Computed values

AgBiCu23As7S32 [Cmm2] was studied in r²SCANh, where its volume equals 19 Å³/atom.